DFT results

At the PBEsol+DMFT level, the SnCo₄Sc₅ (110) surface (P4/mmm) (4.3 Å thick) shows a largest lasting moment of a d shell in the paramagnet of 0.348 μB, a largest instantaneous moment of a d shell of 1.439 μB and a mass enhancement of the quasiparticles of 1.297.

At the r2SCAN+SOC level, LuLiF₄ (I4₁/a) shows a formation energy of -4.0 eV per atom.

According to HSE06, IrSb (P6₃/mmc) (remark: doubtful: it includes the strain energy of another functional's geometry) has a formation energy of -0.3 eV per atom.

According to r2SCAN, the ZrYGe (100) surface (P4/nmm) (4.1 Å thick) has a surface energy of 1.5 J/m².

According to PET-MAD-S 1.6 (machine-learned potential), Ge₁₁C (C2) (remark: without LO-TO splitting) has a highest zone-center phonon frequency of 532 cm⁻¹.

According to rVV10, As incorporated on the Se sublattice (site 4 of 5) in Pt₃HfSe₅Te₃ (P3m1) (on 1 of 15 sublattice sites) has a substitution energy of 0.2 eV.

According to PBEsol, the Al₃Ag₅ (112̄0) surface (R3m) (5.8 Å thick) has a work function of 4.2 eV.

At the MACE-MPA-0 (machine-learned potential) level, HfMoGe (Pnma) shows a volume of 17 Å³ per atom.

According to HSE06, the (010) surface of La2InGe (Amm2) (6.9 Å film) (remark: doubtful: it includes the strain energy of another functional's geometry) has a surface energy of 1.1 J/m².

At the PBEsol level, the Zn₂HgS₃ (100) surface (Imm2) (3.9 Å thick) shows a surface energy of 0.3 J/m².

At the MEAM (force field) level, Ni₂CoFe₂Mn (P4mm) shows a bulk modulus of 181 GPa.

According to r2SCAN+rVV10, Ti2CoNiGe2 (Pmc21) has a calculated band gap of 0.0 eV.

According to mBEEF, Sn substituting for Mg (next to 2 Ag, 1 Au, 5 La and 4 Mg) in Mg4La2AuAg (Amm2) (1 in 16) has a density of states within about 0.4 eV of the Fermi level of 0.627 states/eV per atom.

At the PBEsol level, Li incorporated on the Ni sublattice in CuAl2-type NiTa₂ (25% Li-doped) shows a density of states within about 0.4 eV of the Fermi level of 0.979 states/eV per atom.

According to r2SCAN, a neutral Ga-site vacancy in GaTi₂Ge₃ (Amm2) (54-site supercell) has a density of states within about 0.4 eV of the Fermi level of 0.376 states/eV per atom.

According to HSE06, a neutral La-on-Mg antisite defect in InLaMgSr (F4̄3m) (32-site supercell) has a density of states within about 0.4 eV of the Fermi level of 0.556 states/eV per atom.

At the HSE06 level, P substituting for Se in La5CSe4 (I4) (1 in 12) shows a substitution energy of 0.6 eV.

At the SCAN level, Cl incorporated on the O sublattice in InScO₃ (R3̄) (16.7% Cl-doped) (remark: doubtful: the moment doesn't fit the electron count, so bands are partly filled on this k-mesh) shows a net spin moment of the cell of 0.814 μB and a largest spin moment on one atom of 0.299 μB.

According to PBEsol, the ErNa₃Cl₆ (010) surface (P2₁/c) (3.6 Å thick) has an electron affinity of 6.6 eV.

At the r2SCAN+SOC level, Ag incorporated on the Nb sublattice in IrNb (P4/mmm) (on 1 of 16 sublattice sites) shows a density of states within about 0.4 eV of the Fermi level of 0.809 states/eV per atom.

At the HSE06 level, the RuCoSrGe₂ (100) surface (I4̄m2) (4.1 Å thick) shows a work function of 3.7 eV.

At the PBEsol level, Hf incorporated on the Fe sublattice in B2 FeSi (on 1 of 16 sublattice sites) shows a substitution energy of 3.8 eV.

At the r2SCAN+SOC level, the Pd₄W (001) surface (I4/m) (9.6 Å thick) shows a density of states within about 0.2 eV of the Fermi level of 0.823 states/eV per atom.

At the PBEsol level, InAg₂AuCa₄ (R3̄m) shows a density of states within about 0.4 eV of the Fermi level of 0.592 states/eV per atom.

According to PBEsol, Cu incorporated on the Pd sublattice (10-fold site) in Pd₅S₂ (P1̄) (on 1 of 20 sublattice sites) has a substitution energy of 0.1 eV.

According to r2SCAN, the AgFeKF₆ (100) surface (C2) (11.8 Å thick) has a largest spin moment on one atom of 4.056 μB.

At the vdW-DF-cx level, the Al₃Cu₂Co (112̄0) surface (P3m1) (4.1 Å thick) shows a work function of 4.1 eV.

According to WC, a neutral Y vacancy (8-fold site) in Mg3Y2 (P4/mmm) (40-atom cell, Y-rich) (remark: doubtful: it includes the strain energy of another functional's geometry) has a formation energy of 1.8 eV.

At the r2SCAN level, La₆As₂SbP₃ (C2/m) shows a mean distance from P to its 6 nearest neighbours of 3.056 Å.

At the PBEsol level, CrTi₃N₄ (R3̄m) shows a formation energy of -1.6 eV per atom.

At the r2SCAN+SOC level, the SnRu₆Hf₅ (001) surface (Immm) (13.6 Å thick) shows a work function of 4.5 eV.

At the HSE06 level, Lu substituting for Sr in SrS3 (Aea2) (25% Lu) shows a calculated widest gap near the Fermi level of 0.868 eV, a calculated gap between filled and empty levels of 0.868 eV, a net spin moment of the cell of 1 μB and a largest spin moment on one atom of 0.198 μB.